First-principles data

α-alumina [R-3c, #167], Zr-for-Al substitution neighboring a Hf-for-Al substitution (Zr_Al–Hf_Al), charge +1, spin 1/2, about C3 symmetry, nucleus: Hf with 6 O at 2.00 to 2.13 Å, part of the defect, 2.75 Å from the atom with the most spin by HSE06 -> spin density integrated over the atom's Voronoi cell 0.248 electrons, s contribution to the site's PAW-sphere spin magnetisation 0.002 electrons, local p-channel spin population (PAW-sphere projection) 0.001 electrons, d-projected spin magnetization within the atom's PAW sphere 0.235 electrons
In(CH3)3·CH3CH(CH3)OH adduct preceding gas-phase protolysis to In(CH3CH(CH3)O)(CH3)2 and CH4, spin-zero state by ωB97X-D3(BJ) -> d(H–C) for the bond formed by the reaction 3.01 Å, Mayer bond order of the H–C bond formed in the reaction 0.00
diamond cubic silicon [Fd-3m, #227], substitutional Sb dopant neighboring a substitutional Au dopant (Sb_Si–Au_Si), charge-state-specific ground-state geometry by HSE06 (remark: the spin is unsure) -> algebraically smallest eigenvalue of P_ij, the elastic dipole tensor, in the +1 charge state with E_F at the valence-band edge (positive if the crystal expands) 1.1 eV, middle eigenvalue of the elastic dipole tensor, charge state +1, E_F at the valence band maximum (positive for lattice expansion) 9.5 eV, P_max(q = +1, E_F = E_VBM), largest eigenvalue of the elastic dipole tensor (positive = expansion) 16.6 eV
reactant complex of the gas-phase ligand exchange Ru(Me-amd)2(CO)2 + SiH2I2 → Ru(Me-amd)I(CO)2 + SiH2IN(C(CH3)(NCH3))(CH3), singlet; Me-amd: N,N'-dimethylacetamidinate by ωB97X-D3(BJ) -> d(Ru–N) for the bond broken by the reaction 2.15 Å, Ru–N Mayer BO (bond cleaved in the reaction) 0.35, d(Si–I) for the bond broken by the reaction 2.66 Å, Si–I Mayer BO (bond cleaved in the reaction) 0.88, d(Ru–I) for the bond formed by the reaction 3.83 Å, Mayer bond order of the Ru–I bond formed in the reaction 0.07
a-GaZnO (Ga:Zn = 1:1), Ga atom (bonded to 4 O at 1.84 to 1.87 Å) (the lower in coupling of 2 such), sample 7, generated by quenching, no defect introduced by LAK on r2SCAN geometries (remark: such values missed their lab check; a learned potential made the glass) -> ⁷¹Ga quadrupolar coupling constant C_Q 7.3 MHz
Cu(110) (clean surface), C atom (in C6H5CoO; bonded to H, 2 C and Co, and to Cu of the surface; one of 2 alike) of the adsorbed product of the step CoCp(CO)2 → Co(C5H5)(CO)* + CO*, adsorbate coverage of 0.93 per nm² by r2SCAN on r2SCAN+rVV10 geometries (remark: the product may have lower forms) -> ground-state Bader charge of C -0.24 e, Q_Bader of C (final state, incl. core-hole charge) -1.25 e, number of electrons gained by the adsorbate on core-hole formation from Bader analysis, which overestimates the charge transfer 0.76
W [Pm-3n], Zn on W's site, the lowest of the inequivalent sites by PBEsol on r2SCAN geometries (remark: not checked against measurements) -> Zn defect formation energy (reference: elemental bulk Zn) 0.98 eV
ordered Hf0.5Zr0.5O2 [Pc, #7], interstitial H atom neighboring a F-for-O substitution (H_i–F_O), on the O sublattice with 1 Hf and 2 Zr neighbours, average bond length 2.11 Å, total magnetization 1 μB for q = -1 and 0 μB for q = -2 by DD-r2SCAN (remark: one charge is never the lowest (negative U); one vibration describes it poorly; the host also self-traps holes; from an extrapolated curve; such barriers missed their lab check, and real ones can be far lower) -> Marcus barrier for hole capture in charge state -2 1.79 eV
diffusion of Sc along the coincidence interface between Rh(111) and Ti-terminated TiN(111), 16:13 lattice match, 13.9° rotation, strains of -0.4% and -0.4% in TiN by r2SCAN (remark: this method missed its lab check; an idealized interface) -> substitutional Sc energy relative to the most stable Sc site there 0.00 eV
tantalum carbide (TaC) [Fm-3m, #225], Ar bound to the Ta vacancy, Ar with 6 C and 12 Ta neighbors, including vacancy formation, chemical potentials from gaseous Ar and pure Ta by r2SCAN+rVV10 on rescaled r2SCAN geometries (remark: not checked against measurements) -> solution energy without ZPE correction 11.45 eV, impurity solution energy after r2SCAN zero-point correction 11.51 eV
clean InP(110), band of the antisymmetric Hf-Cl stretch of Cl bonded to Hf and In (one mode per cell) at the reacting site after the step HfCl4 → HfCl3* + Cl*, 1.5 nm² surface cell by r2SCAN+rVV10 (remark: noisy force constants; the product may have lower forms) -> Cartesian force constant of the bonded pair projected onto the bond axis 13.2 eV/Å²
a-InGaO (In:Ga = 1:5), Ga atom (bonded to 4 O; 3.03 Å from the defect) at interstitial H (charge -1; as a hydroxyl; nearest metals Ga at 2.5 Å, Ga at 2.6 Å, Ga at 2.8 Å, Ga at 3.0 Å and Ga at 3.2 Å) by r2SCAN (remark: not checked against measurements; a learned potential made the glass; metals trap two of the electrons, and in HSE06 such forms are almost never as stable as charge +1; includes a lasting rearrangement of the glass; without the cell's charged background, about 0.2 eV higher per unit of positive charge; with the core hole its sign may differ) -> initial-state contribution to the Ga 1s binding energy shift from the average over Ga atoms in the defect-free film -0.48 eV, initial-state gallium 1s core-electron binding energy minus that of the same atom without the defect -0.19 eV
aqueous half-reaction [Ti(NH3)(H2O)6]⁴⁺ + e⁻ ⇌ [Ti(NH3)(H2O)5]³⁺ + H2O by r2SCAN-D4/SMD//B3LYP-D4 with 12 explicit outer waters (remark: the method's mean absolute error on like measurements is 0.30 V) -> standard reduction potential E° versus the standard hydrogen electrode 0.50 V
the aqueous cleavage of the Si-Si bond of SiF3-SiH2BH3⁻ (a cluster model of boron-doped silicon) by F⁻, 3 further explicit waters, etchant at 1 mol/L, an alternative to the lowest path found, associative path by ωB97M-V/C-PCM//B3LYP-D4 (remark: this method missed its lab check; rough, as a constrained structure stands in for a saddle; continuum solvation is poor at so high a charge) -> activation free energy at 25 °C (largest rise from the reactants or any earlier minimum) 143.9 kJ/mol
pristine NiAl(110), ordered monolayer of the thiol C11H25NS (R-SH → RS* + ½ H2, R = 11-aminoundecyl) by BEEF-vdW on rev-vdW-DF2 geometries (remark: not checked against measurements; a small difference, which magnifies errors) -> ΔE_rxn per additional molecule for a coverage change from 3.46 to 4.33 nm⁻² (exothermic if negative) -1.9 eV
4H-silicon carbide [P6_3mc, #186], vanadium-for-Si substitution neighboring a F-for-C substitution, 4H polytype, charge -1, Cs symmetry, atom: the defect's F, with 1 Si and 1 V as neighbours by PBEsol at r2SCAN's lattice -> Einstein frequency along the stiffest axis (all other atoms fixed) 694 cm⁻¹
fluorinated anatase TiO2(001), with 4.7 terminal F per nm², recoil ejection of F from the surface, momentum imparted along the outward normal to the topmost atom, F, held to the surface by 1 F-Ti bond, 1.28 nm² surface cell at 0 K by RPBE on r2SCAN geometries (remark: not checked against measurements) -> unrelaxed removal energy of neutral F (all atoms fixed) 5.51 eV
InMe3 adsorbed on β-Si3N4(0001) with 6.0 Cl and 6.0 NH per nm², adsorbed without dissociation, 0.67/nm² by rev-vdW-DF2//r2SCAN+rVV10 (remark: not checked against measurements; at best metastable, as a reacted form is lower in r2SCAN+rVV10) -> energy of adsorption, negative when adsorption is favorable -0.37 eV
iridium monosilicide (IrSi) [Pnma, #62], I hopping between interstitial positions, I on the Si site with that atom kicked out in the ground state, along the fastest diffusion direction, [001] by r2SCAN + harmonic transition-state theory (remark: not checked against measurements; the lowest interstitial has a host atom off its site, which may take a high barrier to reach; the small cell strains the interstitial, raising its energy; the small cell strains the saddle, raising its energy; one saddle of the network is mostly a move of host atoms, with an assumed prefactor; a lower path may have been missed; most of the impurity would be trapped at vacancies, so a measured diffusivity would be lower; reaching this path from the most stable site may cost more) -> log10 diffusivity (m²/s, T = 100 °C) -47.4, log10 diffusivity (m²/s, T = 400 °C) -29.4, log10 diffusivity (m²/s, T = 800 °C) -21.1, Arrhenius activation energy E_a of diffusion at 400 °C 2.98 eV, common logarithm of the diffusion frequency factor D₀ in m²/s at 400 °C -7.0
the reaction HfHCpCl2* → HfHCl2* + (Cp)* on Hf/N-terminated HfN(100) by r2SCAN+rVV10//rev-vdW-DF2 (remark: the same calculation in rev-vdW-DF2 missed its lab check; DFT didn't follow the whole path) -> activation energy from the adsorbed reactant 1.47 eV
a single Co adatom on Ru(0001) with Bi in a quarter of its top layer by RPBE (remark: not checked against measurements; the adatom is metastable, as it's lower once it enters or rearranges the surface; the clean slab's structure differs between functionals; the added element's arrangement is assumed) -> activation energy for adatom hopping along the easiest direction 0.844 eV, activation barrier for atomic exchange between the adatom and the surface layer 0.601 eV
an O vacancy near the interface of SiO2 on the polar faces of 4H-SiC, 5.0 Å into the amorphous SiO2 from interface 1, the Si face, (0001), of 4H-SiC against SiO2 by HSE06 (remark: one site in one model; shallow levels aren't counted) -> charge state stable throughout the bandgap of 4H-SiC 0.00 e
zinc-blende AlP [F-43m], Nb on Al's site by r2SCAN with HSE06 band edges (remark: less sure for a partly filled d or f shell) -> (2+/+) defect level above the top of the valence band 0.51 eV, (2+/+) defect level below the bottom of the conduction band 1.78 eV, (+/0) defect level above the top of the valence band 1.10 eV, (+/0) defect level below the bottom of the conduction band 1.18 eV
2×2 adatom structure of clean Ge(111), reaction GeH3Cl(g) → GeH3* + Cl* (dissociative adsorption; GeH3 goes to the Ge rest atom and Cl to the Ge adatom) at an adatom and the nearest rest atom (bare Ge and bare Ge), 1.66 nm² supercell by r2SCAN+rVV10 (remark: this method missed its lab check on barriers) -> transition-state energy relative to the adsorbed state 0.18 eV, E_TS relative to separated reactants -0.19 eV, activation energy of the reverse reaction 1.24 eV, overall energy barrier (largest rise from any state to a later one) 0.18 eV
beta-Ga2O3 [C2/m], Mg on Ga's site next to N on O's site, charge +3, spin 1/2, on the O site with 3 Ga at a mean 1.91 Å and the Ga site with 6 O at a mean 2.00 Å, about C1 symmetry, nucleus: Ga with 4 O at 1.77 to 1.98 Å, 2.58 Å from the atom with the most spin by PBEsol on HSE06 geometries -> ⁶⁹Ga quadrupole coupling constant 50.0 MHz, spin density integrated over the atom's Voronoi cell 0.018 electrons
(Al, H)-codoped Pbcn Hf0.5Zr0.5O2 with 6.25% of the cations replaced by Al and 3.12% of the anions by H, zero stress, one Hf15Zr15Al2O62H2 special quasirandom structure (SQS) by PBEsol (remark: not checked against measurements) -> shortest axis of the pseudocubic unit cell 4.933 Å, middle pseudocubic lattice parameter 5.162 Å, longest pseudocubic lattice parameter 5.643 Å
wurtzite AlN with Zn on 16.7% of the cation sites and Hf on 16.7% of the cation sites, (0001) film at -2% biaxial strain, one quasi-random Al32Zn8Hf8N48 cell, uniform polarization reversal through the layered hexagonal structure by r2SCAN (remark: not checked against measurements) -> barrier height for polarization switching 456.2 meV per formula unit, reaction energy of polarization switching, E_final − E_initial, without dopant rearrangement -8.0 meV per formula unit, P_s along c (ΔP/2) 131.5 μC/cm²
Al3Hf [I4/mmm, #139], vacancy on the Al sublattice neighboring an interstitial N atom (V_Al–N_i), vacancy on the 4d Al site, in a hole beside the vacant site, D022 structure by RPBE (remark: not checked against measurements) -> relative formation energy of N (most stable site = 0) under extreme Al-rich conditions, at which a native defect forms at no energy cost 1.81 eV, relative formation energy of N (most stable site = 0) under extreme Hf-rich conditions, at which a native defect forms at no energy cost 1.09 eV, relative formation energy of N (most stable site = 0) at chemical potentials midway between the two limits 1.45 eV
α-cristobalite SiO2(101) surface with 4.9 single silanol groups per nm², band of the Si-O stretch of OH bonded to Si (mixed with the bend of OH bonded to Si; motion of the slab's own bonds; the lower in wavenumber of 2 such; 2 modes per cell) at the reacting site after the step O-H* + MoOCl4 → O-MoOCl3* + HCl, 1.6 nm² surface cell by PBEsol (remark: the product may have lower forms) -> bond length averaged over the stretching bonds 1.642 Å
ruthenium aluminide (RuAl) [Pm-3m, #221], randomly distributed Ag_Ru substitutional defects, concentration 6% on the ruthenium sublattice, 2.8 per 100 sites overall by PBEsol -> g(E_F), electronic density of states per atom at the Fermi level 0.74 states/(eV atom)
aqueous cleavage of the Si-N bond of the silicon-rich nitride cluster model Si(SiH3)3-NHSiH3 by HF2⁻, extra explicit waters: 3, etchant: 1 M, mechanism: associative by PBE0-D3(BJ)/SMD//B3LYP-D4 (remark: this method missed its lab check; no saddle was found, so a constrained structure stands in for it) -> G_rel(TS2) at 25 °C (Si–N bond rupture, isolated reactants = 0) 20.8 kJ/mol
isolated Mo adatom at a close-packed step edge of Pd(100) by PBEsol (remark: the same calculation in r2SCAN+rVV10 missed its lab check on barriers; the adatom is metastable, as it's lower once it enters or rearranges the surface; it may sink or react before it hops; a lower route may have been missed) -> E_a for step descent by exchange (initial state at the upper step edge) 1.807 eV